Calculated properties

1. LaBiGa2O6 (#146): GGA-PBE lattice constant a 5.598 Å, lattice constant c 13.65 Å
2. (0001) Fe2Ni surface (#164), film thickness 4.9 Å: EAM (force field) surface energy 1.88 J/m2